DFT results

MgZnSe2 (#115), vanadium substituting for Mg, ordered alloy; DD-RSH-CAM (remark: less sure for a partly filled d or f shell; this method missed its lab check); (+1/0) defect level above the top of the valence band 1.69 eV; (+1/0) defect level below the bottom of the conduction band 2.06 eV
HfO2 (#29), C_O, at the O site with 3 Hf neighbors (average distance 2.10 Å), spin moment 1 μB in the +1 charge state and 0 μB in the 0 charge state, with the +1 charge state in a metastable structure; DD-r²SCAN; (+1/0) defect level above the top of the valence band 3.51 eV; (+1/0) defect level below the bottom of the conduction band 3.37 eV
α-Al2O3 (R-3c), Ge on Al's site next to a vacancy of O, net spin 0 μB at charge +3 and 1 μB at charge +2, in a metastable form at charge +3; DD-r²SCAN (remark: one charge is never the lowest (negative U); the pair isn't bound at some charges); (+3/+2) defect level above the top of the valence band 3.32 eV; (+3/+2) defect level below the bottom of the conduction band 6.83 eV
cubic La2O3, P_i; r²SCAN with HSE06 band edges (remark: a lower state may be missing; r2SCAN misplaces the host's 4f levels; an unsure finite-size correction; the host's gap may be too narrow); (+5/+3) defect level above the top of the valence band 2.37 eV; (+5/+3) defect level below the bottom of the conduction band 2.56 eV
zinc blende ZnS (#216), Ag_Zn-H_i associate, most stable geometry for each charge state; DD-r²SCAN (remark: not checked against measurements); (+1/0) defect level above the top of the valence band 0.26 eV; pressure coefficient of the (+1/0) transition level relative to the valence band maximum -11 meV/GPa; pressure coefficient of the (+1/0) transition level relative to the conduction band, as depth below the CBM 73 meV/GPa
m-ZrO2, Ga_Zr-Vac_O associate, most stable geometry for each charge state; HSE06 (remark: not checked against measurements); (+2/+1) defect level above the top of the valence band 0.48 eV; pressure coefficient of the (+2/+1) transition level relative to the valence band maximum -11 meV/GPa; pressure coefficient of the (+2/+1) transition level relative to the conduction band, as depth below the CBM 8 meV/GPa
β-Si3N4 (P63/m), C on Si's site next to Hf on Si's site, net spin 0 μB at charge -2 and 1 μB at charge -3; DD-r²SCAN (remark: it has rearranged away from the named sites); (−2/−3) defect level above the top of the valence band 5.19 eV; (−2/−3) defect level below the bottom of the conduction band 1.76 eV
hafnium interstitial in amorphous Si3N4, mean over the most stable site of each cell; PBEsol on r²SCAN geometries (remark: not checked against measurements; a learned potential made the glass; the guest binds to a flaw of the glass in some cells); (+4/+2) defect level above the top of the valence band 0.51 eV
cobalt interstitial in amorphous Zn2SiO4, mean over the most stable site of each cell; DD-PBE0 on r²SCAN geometries (remark: not checked against measurements; a learned potential made the glass); (+3/+2) defect level above the top of the valence band 1.10 eV
MgZn7Se8 (F-43m), interstitial F, an ordered alloy; DD-RSH-CAM (remark: a lower state may be missing; this method missed its lab check); (+1/−1) defect level above the top of the valence band 0.86 eV; (+1/−1) defect level below the bottom of the conduction band 2.34 eV
luzonite-type Ga3AlAs4, Ta_Al, ordered alloy; DD-RSH-CAM (remark: spin-orbit coupling matters here, and is left out; less sure for a partly filled d or f shell; a charge may not be stable); (+2/+1) defect level above the top of the valence band 0.27 eV; (+2/+1) defect level below the bottom of the conduction band 1.62 eV
BN (F-43m), B on N's site, net spin 2 μB at charge 0 and 1 μB at charge -1; DD-r²SCAN (remark: the spin is unsure); (0/−1) defect level above the top of the valence band 2.94 eV; (0/−1) defect level below the bottom of the conduction band 3.74 eV
4H-SiC (P63mc), Be on Si's site next to Cl on C's site, on the hexagonal site of C and the quasi-cubic site of Si, net spin 1 μB at charge 0 and 0 μB at charge -1; HSE06 (remark: depends on the cell's size); (0/−1) defect level above the top of the valence band 2.85 eV; (0/−1) defect level below the bottom of the conduction band 0.29 eV
α-quartz SiO2, Vac_Si-H_i associate, M_tot = 1 μ_B at q = 0, M_tot = 0 μ_B at q = -1, metastable state at q = -1; HSE06; (0/−1) defect level above the top of the valence band 4.08 eV; (0/−1) defect level below the bottom of the conduction band 3.74 eV